Relaxed structures from a DFT study of interstitial H near the interface of SiO2 on relaxed Si0.25Ge0.75(001)

They can include metastable forms and reference structures, such as a clean host or a free molecule. Learned potentials proposed many of the starting structures, and made any amorphous part.

A periodic cell (Ge70H5O72Si66, net moment 1 μB), relaxed in HSE06:
213
Lattice="11.2212 0 0 0 11.2212 0 0.0683 0.5976 30.4881" pbc="T T T"
O 10.573 5.59 0.113
O 11.14 0.314 0.366
O 3.598 11.15 0.42
Ge 6.694 1.181 0.489
Ge 1.685 7.418 0.478
O 5.381 9.317 0.48
Si 4.812 4.836 0.73
Si 6.695 6.395 0.747
Si 0.973 1.486 0.8
Si 10.092 10.366 0.829
Si 9.644 4.525 0.909
Si 5.892 8.384 1.73
Si 2.78 0.386 1.794
Ge 5.692 2.942 1.923
Ge 2.919 5.823 1.879
Ge 8.347 0.188 2.024
Ge 0.117 8.639 1.954
Ge 11.065 3.049 2.099
Ge 8.326 5.784 2.356
Ge 4.178 1.619 3.316
Ge 1.469 4.41 3.331
Ge 4.312 7.271 3.291
Ge 7.064 9.828 3.339
Ge 1.625 10.02 3.272
Ge 9.714 1.604 3.495
Ge 9.886 7.308 3.457
Ge 7.029 4.195 3.592
Ge 0.088 0.149 4.661
Si 2.924 8.622 4.745
Ge 5.574 11.307 4.675
Si 2.848 3.022 4.756
Ge 0.037 5.776 4.778
Ge 5.589 5.757 4.793
Si 8.511 8.669 4.871
Si 8.446 2.931 4.991
Ge 1.445 1.596 6.103
Ge 1.497 7.193 6.119
Ge 7.084 7.186 6.147
Ge 6.967 1.494 6.172
Si 4.193 4.372 6.174
Si 9.862 4.375 6.203
Si 4.229 9.974 6.157
Si 10.003 10.089 6.272
H 10.775 11.12 7.223
Ge 5.618 8.579 7.539
Ge 2.829 11.368 7.536
Ge 0.018 2.959 7.559
Ge 5.58 2.959 7.556
Ge 2.826 5.751 7.569
Ge 8.455 5.754 7.578
Ge 0.059 8.524 7.576
Ge 8.373 11.359 7.613
Ge 4.19 1.567 9.006
Ge 9.806 1.575 8.995
Ge 1.428 4.339 8.999
Ge 7.044 4.328 8.988
Ge 4.213 7.187 8.983
Ge 9.825 7.171 9.017
Ge 1.452 9.948 8.999
Ge 7.014 9.922 9.024
Si 2.836 2.985 10.399
Si 8.462 2.978 10.395
Ge 5.603 5.747 10.378
Ge 11.214 5.722 10.41
Si 2.86 8.583 10.402
Si 8.43 8.575 10.399
Ge 5.618 11.376 10.415
Ge 11.229 11.363 10.394
Si 9.801 9.955 11.736
Ge 1.449 1.595 11.789
Ge 7.076 1.597 11.79
Si 9.814 4.323 11.79
Si 4.205 4.358 11.765
Ge 1.45 7.148 11.757
Ge 7.023 7.171 11.774
Si 4.232 9.952 11.771
Ge 11.174 8.536 13.083
Ge 5.647 3.049 13.159
Ge 11.236 2.997 13.216
Ge 2.822 5.708 13.203
Ge 8.418 5.719 13.15
Ge 5.585 8.565 13.196
Ge 2.895 11.379 13.153
Ge 8.479 11.359 13.178
Ge 1.382 9.948 14.419
Ge 4.33 1.602 14.577
Ge 9.834 1.592 14.633
Ge 9.828 7.089 14.554
Ge 4.132 7.18 14.639
Ge 7.084 9.917 14.579
Ge 1.442 4.336 14.724
Ge 6.992 4.453 14.682
Si 8.506 8.527 15.932
Si 2.652 8.59 15.919
Ge 0.081 11.343 15.947
Si 2.879 2.869 16.04
Si 8.424 3.013 15.984
Ge 5.752 11.366 15.994
Ge 11.234 5.814 16.128
Ge 5.565 5.914 16.142
Ge 3.763 10.369 17.024
Si 2.04 0.861 17.117
Si 10.309 9.511 17.105
Si 7.212 1.55 17.34
Si 0.824 7.83 17.256
Si 4.263 4.289 17.376
Si 7.062 7.382 17.428
Ge 9.907 4.197 17.48
H 10.928 3.152 17.958
O 8.411 0.906 18.29
O 7.759 6.271 18.377
Si 5.541 2.662 18.537
O 3.304 5.073 18.495
O 6.493 8.536 18.463
H 3.965 10.011 18.494
O 9.889 9.948 18.64
O 1.856 0.818 18.776
O 1.01 7.699 18.904
O 4.359 1.6 18.958
Si 8.887 5.489 19.222
Si 9.007 11.085 19.374
Si 2.929 1.588 19.711
O 0.904 5.217 19.652
Si 2.394 4.627 19.759
O 9.948 6.587 19.785
O 2.292 3.047 19.855
O 6.197 3.172 19.925
Si 0.326 6.695 19.974
Si 6.655 9.157 19.951
O 7.709 10.374 20.034
O 9.969 0.613 20.464
O 8.149 4.808 20.499
O 5.212 9.693 20.485
Si 6.706 4.257 20.985
O 7.147 8.014 21.004
O 5.591 5.424 21.057
O 3.19 0.996 21.174
O 2.997 5.133 21.154
O 3.983 7.517 21.275
O 0.67 7.145 21.481
Si 4.232 5.983 21.708
Si 4.427 9.001 21.731
Si 10.567 11.472 21.936
O 3.135 9.838 22.196
O 10.069 9.96 22.168
O 0.956 11.464 22.177
O 6.861 3.491 22.384
Si 2.563 11.351 22.369
Si 6.937 8.006 22.611
O 5.543 8.803 22.915
O 9.915 1.247 23.02
Si 0.506 6.901 23.064
O 6.896 6.495 23.163
O 4.215 5.835 23.316
O 11.024 5.485 23.384
O 8.148 8.698 23.372
Si 9.671 9.149 23.492
O 10.746 7.992 23.709
O 3.101 0.656 23.802
O 1.926 6.998 23.81
Si 6.58 3.05 23.904
O 5.211 2.218 24.048
Si 9.344 1.958 24.349
O 7.735 2.02 24.352
O 9.882 3.455 24.365
Si 3.208 6.309 24.491
Si 10.14 4.998 24.645
Si 7.171 5.925 24.655
O 6.562 4.423 24.783
O 8.769 5.83 24.828
O 9.685 10.067 24.782
Si 4.094 1.383 24.86
O 2.808 5.015 25.353
O 3.934 7.39 25.44
O 9.822 1.216 25.705
O 3.217 2.449 25.686
O 6.525 6.985 25.707
O 4.764 11.581 25.937
O 10.966 5.167 26.013
Si 10.237 10.908 25.999
O 0.628 10.774 26.112
Si 3.232 3.88 26.408
Si 5.193 7.596 26.434
O 5.228 9.162 26.855
O 4.659 4.199 27.087
Si 4.521 10.586 27.208
O 9.592 10.304 27.355
O 2.916 10.442 27.376
Si 1.434 11.03 27.497
O 2.189 3.843 27.613
Si 10.729 5.083 27.598
O 1.33 1.382 27.796
O 5.011 6.722 27.784
O 9.231 5.588 27.965
O 10.943 3.558 28.139
Si 5.242 5.179 28.225
O 0.584 6.088 28.283
Si 1.177 2.868 28.377
O 6.803 4.778 28.355
O 5.062 11.158 28.644
Si 10.312 9.758 28.693
O 0.648 10.237 28.669
O 10.361 8.161 28.855
Si 8.073 5.451 29.081
Si 0.187 7.086 29.498
H 7.458 2.33 29.737
O 4.526 4.998 29.662
O 7.54 6.849 29.751
O 1.556 2.836 29.937
O 9.507 10.385 29.936
O 8.668 4.506 30.275
Si 5.119 11.346 30.277
H 2.753 9.042 30.436

A periodic cell (Ge140H9O144Si132, charge +1), relaxed in HSE06:
425
Lattice="11.2212 11.2212 0 -11.2212 11.2212 0 0.0683 0.5976 30.4881" pbc="T T T"
O -0.641 5.574 0.111
O -0.639 16.791 0.112
O -0.076 0.305 0.365
O 3.613 11.14 0.422
O -0.072 11.529 0.37
Ge 1.685 7.407 0.468
O -5.831 9.289 0.458
O 5.386 9.3 0.464
O -7.625 11.106 0.461
Ge -4.539 12.39 0.488
Ge 6.701 12.392 0.491
Ge 1.675 18.637 0.481
Si 4.806 4.82 0.719
Si -4.528 6.373 0.733
Si 4.804 16.037 0.72
Si -4.527 17.599 0.735
Si 0.98 1.474 0.798
Si -1.123 10.36 0.819
Si 10.093 10.362 0.825
Si 0.984 12.7 0.801
Si -1.571 4.492 0.884
Si -1.576 15.719 0.89
Si -5.336 8.361 1.716
Si 5.898 8.371 1.714
Si -8.455 11.59 1.817
Si 2.792 11.601 1.789
Ge 2.913 5.807 1.867
Ge 0.117 8.629 1.943
Ge -5.542 14.149 1.922
Ge 5.684 14.149 1.921
Ge 2.908 17.028 1.866
Ge -2.87 11.405 2.013
Ge 8.355 11.407 2.028
Ge 0.107 19.855 1.958
Ge -0.155 3.032 2.096
Ge -0.155 14.258 2.1
Ge -2.896 5.737 2.32
Ge -2.894 16.972 2.327
Ge 1.467 4.395 3.322
Ge -6.932 7.267 3.276
Ge 4.309 7.261 3.269
Ge -4.162 9.824 3.305
Ge 7.068 9.816 3.318
Ge -9.637 10.021 3.31
Ge 1.646 9.998 3.254
Ge -7.053 12.835 3.32
Ge 4.178 12.83 3.322
Ge 1.464 15.622 3.332
Ge -1.341 7.254 3.402
Ge -1.356 18.498 3.425
Ge -1.506 1.603 3.507
Ge -1.509 12.814 3.499
Ge -4.193 15.403 3.576
Ge 7.022 15.405 3.582
Ge 0.128 11.372 4.648
Ge 0.044 0.141 4.736
Si -8.312 8.619 4.747
Si 2.938 8.616 4.742
Ge -5.647 11.296 4.672
Ge 5.601 11.309 4.675
Si 2.831 3.007 4.763
Ge 0.042 5.771 4.772
Ge 5.585 5.75 4.776
Si -2.766 8.572 4.793
Si 8.484 8.613 4.833
Si 2.838 14.23 4.758
Ge 0.038 17.007 4.772
Ge 5.571 16.971 4.771
Si -2.777 2.936 4.988
Si -2.762 14.162 4.987
Si -1.145 9.8 5.957
Ge 1.437 1.595 6.132
Ge 1.502 7.202 6.109
Si 4.247 9.976 6.145
Ge 1.453 12.808 6.134
Ge -4.155 18.389 6.144
Ge 1.474 18.445 6.128
Si -1.353 4.375 6.196
Si 4.172 4.388 6.157
Ge -4.16 7.148 6.153
Si -7.001 9.977 6.15
Si 9.866 9.988 6.163
Ge 7.002 12.705 6.188
Ge -4.294 12.773 6.151
Si -1.358 15.614 6.199
Si 4.184 15.592 6.166
H -1.882 10.896 6.812
Ge -5.609 8.581 7.524
Ge 5.639 8.599 7.54
Ge -8.378 11.38 7.55
Ge 2.869 11.378 7.544
Ge 5.595 14.187 7.547
Ge 0.032 2.983 7.572
Ge -2.755 5.75 7.581
Ge 2.834 5.772 7.573
Ge 0.081 8.553 7.586
Ge 8.473 11.345 7.58
Ge -5.663 14.23 7.569
Ge 0.034 14.212 7.555
Ge -2.757 16.993 7.584
Ge 2.824 16.99 7.562
Ge 0.028 19.823 7.562
Ge -3.029 11.602 7.854
Ge -1.38 1.579 8.994
Ge 1.442 4.361 9.004
Ge -1.395 7.189 9.007
Ge 4.225 7.211 8.977
Ge -9.767 9.974 9.004
Ge 1.471 9.989 9.002
Ge 7.063 9.953 8.997
Ge -7.03 12.812 9.012
Ge 4.212 12.81 9.013
Ge 7.054 15.547 8.989
Ge -4.17 15.575 8.995
Ge 1.444 15.579 9.007
Ge -1.388 18.428 9.009
Ge 4.216 18.413 8.981
Ge -4.228 9.89 9.057
Ge -1.35 12.879 9.073
Ge 0.002 5.742 10.408
Si -2.773 8.577 10.421
Si 2.858 8.59 10.403
Ge -5.605 11.4 10.431
Ge 0.033 11.373 10.431
Ge 5.649 11.383 10.401
Si -8.383 14.223 10.416
Si -2.765 14.241 10.439
Si 2.846 14.217 10.408
Si 8.473 14.188 10.392
Ge -5.614 16.993 10.387
Ge -0.001 16.969 10.403
Ge 5.614 16.975 10.377
Si -2.788 19.813 10.405
Si 2.855 19.808 10.398
Ge 0.028 22.604 10.417
Si -1.412 21.19 11.739
Si -1.398 4.332 11.778
Ge -4.196 7.174 11.783
Ge 1.454 7.159 11.764
Si -6.995 9.964 11.767
Si -1.413 9.97 11.752
Si 4.244 9.973 11.751
Ge -9.766 12.837 11.809
Ge -4.14 12.829 11.813
Ge 1.463 12.841 11.812
Ge 7.085 12.821 11.797
Si -7.008 15.599 11.769
Si -1.394 15.586 11.806
Si 4.215 15.594 11.768
Ge -4.194 18.414 11.782
Ge 1.455 18.378 11.765
Ge -0.037 8.548 13.095
Ge -0.04 19.772 13.089
Ge 0.016 3.017 13.229
Ge -2.795 5.72 13.153
Ge 2.829 5.72 13.215
Ge -5.638 8.58 13.197
Ge 5.581 8.586 13.198
Ge -8.317 11.392 13.16
Ge -2.733 11.37 13.198
Ge 2.915 11.389 13.154
Ge 8.49 11.367 13.189
Ge 0.018 14.241 13.233
Ge -5.572 14.29 13.175
Ge 5.657 14.281 13.165
Ge 2.83 16.939 13.212
Ge -2.801 16.966 13.167
Ge 1.399 9.964 14.419
Ge 1.393 21.183 14.422
Ge -1.386 7.093 14.554
Ge 4.131 7.205 14.642
Ge -4.133 9.919 14.584
Ge 7.091 9.923 14.582
Ge -6.883 12.831 14.584
Ge -1.378 12.828 14.648
Ge 4.343 12.832 14.581
Ge 9.841 12.824 14.643
Ge -1.382 18.327 14.562
Ge 4.131 18.422 14.642
Ge 1.449 4.348 14.734
Ge 1.452 15.571 14.737
Ge -4.222 15.689 14.693
Ge 6.999 15.682 14.689
Si -2.712 8.525 15.936
Si 2.655 8.61 15.93
Ge 0.097 11.349 15.948
Si -2.712 19.755 15.942
Si 2.653 19.83 15.93
Ge 0.093 22.571 15.95
Ge -5.462 11.371 15.997
Ge 5.761 11.372 15.996
Si -8.328 14.101 16.046
Si 2.897 14.1 16.044
Si -2.794 14.247 15.998
Si 8.428 14.243 15.996
Ge 0.011 5.82 16.138
Ge 5.563 5.934 16.146
Ge 0.011 17.043 16.14
Ge 5.565 17.152 16.143
Ge -7.449 10.384 17.033
Ge 3.773 10.385 17.033
Si -0.91 9.52 17.103
Si -9.171 12.094 17.121
Si 2.053 12.096 17.12
Si -0.91 20.744 17.11
Si 0.821 7.84 17.259
Si -4.009 12.78 17.344
Si 7.213 12.779 17.346
Si 0.821 19.062 17.263
Si -4.159 7.388 17.432
Si 7.062 7.39 17.433
Si -6.951 15.527 17.383
Si 4.271 15.526 17.383
Ge -1.31 4.205 17.494
Ge -1.31 15.428 17.497
H -0.287 3.161 17.965
H -0.288 14.383 17.967
O -2.806 12.142 18.292
O 8.413 12.141 18.297
O -3.467 6.269 18.375
O -3.466 17.494 18.376
O 3.3 5.082 18.496
O -4.722 8.545 18.463
O 6.496 8.547 18.463
H -7.248 10.028 18.503
H 3.973 10.03 18.503
Si -5.677 13.896 18.54
Si 5.545 13.897 18.541
O 3.3 16.303 18.495
O -1.334 9.96 18.633
O -1.329 21.184 18.641
O -9.363 12.046 18.777
O 1.858 12.049 18.775
O 1.011 7.716 18.906
O 1.012 18.938 18.909
O -6.866 12.843 18.959
O 4.355 12.843 18.957
Si -2.335 5.501 19.228
Si -2.335 16.725 19.232
Si -2.212 11.095 19.375
Si 9.008 11.095 19.381
O 0.9 5.233 19.644
O 0.902 16.456 19.65
Si -8.296 12.823 19.716
Si 2.927 12.823 19.715
Si 2.387 4.637 19.759
O -1.275 6.606 19.779
Si 2.389 15.859 19.76
O -1.274 17.827 19.783
O 2.279 3.057 19.851
O 2.281 14.279 19.855
O -5.004 14.399 19.921
O 6.213 14.4 19.924
Si 0.325 6.71 19.974
Si -4.562 9.165 19.953
Si 6.657 9.164 19.954
O -3.512 10.384 20.031
O 7.71 10.381 20.035
Si 0.326 17.933 19.978
O -3.069 4.822 20.508
O -6.008 9.698 20.482
O 5.213 9.697 20.484
O -1.249 11.84 20.463
O 9.968 11.843 20.47
O -3.071 16.045 20.51
O -4.071 8.022 21.005
O 7.147 8.016 21.001
Si -4.512 15.483 20.99
Si 6.71 15.486 20.99
O -5.636 16.642 21.055
O 5.59 16.648 21.054
O 2.991 5.14 21.155
O -8.031 12.231 21.176
O 3.192 12.227 21.173
O 2.997 16.362 21.154
O 3.985 7.519 21.275
O 3.987 18.743 21.274
O 0.669 7.153 21.481
O 0.67 18.38 21.484
Si 4.229 5.985 21.709
Si -6.794 9.006 21.728
Si 4.428 9.004 21.73
Si 4.233 17.209 21.709
Si -0.651 11.475 21.935
Si 10.568 11.477 21.941
O -8.087 9.844 22.186
O 3.137 9.842 22.191
O -1.151 9.962 22.164
O -10.265 11.47 22.175
O 0.958 11.467 22.172
O -1.152 21.185 22.171
Si -8.659 11.356 22.367
Si 2.564 11.354 22.366
O -4.364 14.711 22.385
O 6.859 14.717 22.387
Si -4.283 8.014 22.613
Si 6.937 8.005 22.61
O -5.678 8.811 22.913
O 5.545 8.805 22.913
O -1.302 12.469 23.02
O 9.916 12.469 23.027
Si 0.504 6.904 23.064
Si 0.507 18.131 23.068
O -4.326 6.502 23.164
O -4.329 17.714 23.16
O 4.212 5.835 23.316
O 4.217 17.058 23.316
O -0.2 5.487 23.377
O -3.072 8.705 23.374
O 8.153 8.689 23.368
O -0.2 16.715 23.379
Si -1.549 9.154 23.49
Si -1.55 20.373 23.494
O -0.476 7.996 23.709
O -0.467 19.225 23.718
O 1.924 6.998 23.811
O -8.119 11.874 23.802
O 3.102 11.878 23.8
O 1.929 18.22 23.811
Si -4.641 14.27 23.906
Si 6.578 14.276 23.907
O -6.008 13.436 24.054
O 5.206 13.448 24.052
Si -1.874 13.182 24.348
O -1.344 3.456 24.366
O -3.483 13.242 24.352
O 7.731 13.243 24.353
Si 9.339 13.181 24.353
O -1.337 14.679 24.36
Si 3.204 6.306 24.492
Si 3.208 17.527 24.492
Si -1.082 4.999 24.639
Si -1.081 16.222 24.639
Si -4.048 5.93 24.656
Si -4.05 17.145 24.653
O -2.45 5.835 24.828
O -1.53 10.075 24.777
O -4.658 15.644 24.783
O 6.564 15.65 24.785
O -2.452 17.053 24.826
O -1.552 21.293 24.783
Si -7.128 12.601 24.86
Si 4.093 12.604 24.858
O 2.806 16.231 25.348
O 2.802 5.012 25.351
O 3.931 7.384 25.444
O 3.934 18.605 25.446
O -4.693 6.988 25.712
O 6.525 6.983 25.707
O -1.396 12.442 25.707
O 9.811 12.44 25.713
O -8.01 13.664 25.684
O 3.208 13.661 25.689
O -6.463 11.576 25.941
O 4.765 11.577 25.932
O -0.249 5.163 26.005
Si -0.98 10.913 25.996
Si 10.225 10.909 26.001
O -0.251 16.388 26.006
O 0.633 10.782 26.115
O 0.616 21.995 26.113
Si 3.228 3.875 26.402
Si -6.028 7.592 26.438
Si 5.193 7.591 26.433
Si 3.228 15.095 26.403
O -5.998 9.157 26.866
O 5.228 9.157 26.857
O -6.563 15.415 27.077
O 4.658 15.413 27.077
Si -6.71 10.58 27.207
Si 4.525 10.584 27.202
O -1.625 10.301 27.35
O 9.583 10.298 27.356
O -8.315 10.43 27.372
O 2.92 10.442 27.382
Si -9.796 11.022 27.496
Si 1.437 11.028 27.5
O 2.193 3.836 27.616
Si -0.488 5.077 27.587
O 2.192 15.062 27.616
Si -0.488 16.303 27.589
O 5.015 6.716 27.785
O -9.892 12.594 27.805
O 1.331 12.598 27.816
O 5.014 17.935 27.787
O -1.987 5.584 27.951
O -1.988 16.806 27.954
O -0.274 3.556 28.139
O -0.275 14.781 28.139
Si -5.979 16.39 28.215
Si 5.242 16.388 28.215
O 0.585 6.085 28.276
O -4.419 15.983 28.346
O 6.803 15.983 28.344
O 0.584 17.312 28.278
Si 1.18 2.862 28.377
Si 1.179 14.09 28.38
O -6.182 11.159 28.649
O 5.071 11.159 28.637
Si -0.907 9.751 28.685
O 0.651 10.225 28.668
Si -0.917 20.972 28.691
O 0.641 21.447 28.668
O -0.867 8.155 28.861
O -0.874 19.375 28.867
Si -3.146 5.434 29.062
Si -3.146 16.655 29.065
Si 0.182 7.076 29.49
Si 0.18 18.301 29.495
O -3.681 6.83 29.741
H -3.779 13.544 29.737
H 7.463 13.553 29.744
O -6.694 16.202 29.653
O 4.527 16.2 29.653
O -3.68 18.051 29.743
O 1.56 2.831 29.94
O -1.711 10.383 29.93
O 9.503 10.382 29.937
O 1.554 14.066 29.944
O -2.544 4.481 30.246
Si -6.114 11.326 30.28
Si 5.13 11.336 30.268
O -2.547 15.703 30.253
H 2.759 9.028 30.431
H 2.755 20.252 30.441
